DFT results

α-cristobalite SiO2(101) surface with 4.9 single silanol groups per nm², C atom (in C6H18HfN3; bonded to 3 H and N; one of 2 alike) of the adsorbed product of the step O-Hf(NEtMe)3* + NH3 → O-Hf(NH2)(NEtMe)2* + HNEtMe (earlier: Hf(NEtMe)4 binds at O-H and loses NEtMe as HNEtMe), coverage 0.61 per nm²
functional: r²SCAN ΔSCF on r²SCAN+rVV10 geometries
remark: not checked against measurements; the product may have lower forms
core-level C 1s binding-energy shift (relative to C bonded to 3 H and N in gaseous Hf(NEtMe)4): 0.01 eV
initial-state part of the C 1s shift (relative to C bonded to 3 H and N in gaseous Hf(NEtMe)4): 0.35 eV
final-state (screening) part of the C 1s shift (relative to C bonded to 3 H and N in gaseous Hf(NEtMe)4): -0.34 eV